PET-MAD-S 1.6 (machine-learned potential) gives LaZnSb (space group P63/mmc, #194) (remark: doubtful: it relaxed to a cell whose proportions differ from the given one's by over 8%; without LO-TO splitting) a highest-frequency Γ mode without LO–TO splitting of 162 cm-1.

PET-MAD-S 1.6 (machine-learned potential) predicts that HgAl8 (space group I4/mmm, #139) (remark: without LO-TO splitting) has a highest-frequency Γ mode without LO–TO splitting of 294 cm-1.

MACE-MPA-0 (machine-learned potential) gives K3Ba6SbAs2O3 (space group C2/m) (remark: without LO-TO splitting) a highest-frequency Γ mode without LO–TO splitting of 325 cm-1.

PET-MAD-S 1.6 (machine-learned potential) gives YGa3 (space group Pm-3m, #221) ((001) plane strained biaxially by -3%) (remark: without LO-TO splitting) a highest-frequency Γ mode without LO–TO splitting of 217 cm-1.

PET-OMAD-S (machine-learned potential) gives Y3ScGa4 (space group Im-3m, #229) (remark: without LO-TO splitting) a highest-frequency Γ mode without LO–TO splitting of 227 cm-1.

MACE-MPA-0 (machine-learned potential) predicts that NaO2Br (space group C2/c) (remark: without LO-TO splitting) has a highest-frequency Γ mode without LO–TO splitting of 678 cm-1.

PET-OMat-S (machine-learned potential) predicts that Co2Pt5Ni3Si5 (space group R3m, #160) (remark: without LO-TO splitting) has a highest-frequency Γ mode without LO–TO splitting of 381 cm-1.

DFT-PBEsol predicts that lithium metaplumbate (space group Cmc21, #36) (remark: without LO-TO splitting) has a highest-frequency Γ mode without LO–TO splitting of 591 cm-1.

MACE-MPA-0 (machine-learned potential) gives Au8Ba2Bi3As (space group Pm, #6) (remark: doubtful: it relaxed to a cell whose proportions differ from the given one's by over 8%; without LO-TO splitting) a highest-frequency Γ mode without LO–TO splitting of 139 cm-1.

DFT (LDA) predicts that HfAuAg (space group I4mm, #107) (remark: without LO-TO splitting) has a highest-frequency Γ mode without LO–TO splitting of 185 cm-1.

MACE-MPA-0 (machine-learned potential) gives NaCaPbNbO6 (space group F-43m) (remark: without LO-TO splitting) a highest-frequency Γ mode without LO–TO splitting of 796 cm-1.

PET-OMat-S (machine-learned potential) predicts that ZrTiCu (space group Cmmm, #65) (remark: without LO-TO splitting) has a highest-frequency Γ mode without LO–TO splitting of 243 cm-1.